DFT results

Calculations on Mg2AuAlSe4 (space group I-42m) with r2SCAN+rVV10 yield a VB1–VB2 splitting of 0.12 eV.
With r2SCAN, we obtain for KDyP4O12 (space group C2/c) a VB1–VB2 splitting of 0.01 eV.